Calculated properties

According to r2SCAN meta-GGA, Na2VAlO4 in C2/m, monoclinic (spins ferromagnetic) has a net moment of 0.25 μB/atom.

At the HSE03 level, double perovskite Ba2CoMoO6 shows a net moment of 0.30 μB/atom.

At the PBE+U level, MnFe3P4O16 in Pm shows a net moment of 0.04 μB/atom.

At the optB88-vdW level, CoCu in P4/nmm shows a net moment of 0.76 μB/atom.

According to PBE+U, Rb2Ni6O7 in Pnnm, orthorhombic has a net moment of 0.00 μB/atom.

According to r2SCAN meta-GGA, Fe2Co7Mn in P3m1, trigonal has a net moment of 2.10 μB/atom.

According to DFT (PBE), Pd2Fe3 in I4/mmm, tetragonal has a net moment of 1.76 μB/atom.

At the optB88-vdW level, CoAg in R-3m shows a net moment of 0.85 μB/atom.

At the PBE+U level, Ag2TlVO4 in Pmn2_1, orthorhombic shows a net moment of 0.00 μB/atom.

According to DFT (PBEsol), CoNiCu2 in Pmm2, orthorhombic (+1.5% uniaxial strain along [001]) has a net moment of 0.50 μB/atom.

According to MS2, FePtNi3 in I4mm, tetragonal (+2% biaxial strain in the (001) plane) has a net moment of 1.12 μB/atom.

At the DFT-LDA level, quadruple perovskite CaCu3Mn4O12 shows a net moment of 0.45 μB/atom.